With r2SCAN+rVV10, we obtain for 1-octanethiol adsorbed on OH-terminated amorphous Al2O3 (7.2 OH nm⁻²) (2.22 nm² surface unit cell) (remark: one patch of a glass that a learned potential made; the slab has a lower form) a d_min(S_molecule–Al_surface) of 2.56 angstrom and a total Bader charge of the adsorbed molecule of 0.03 e.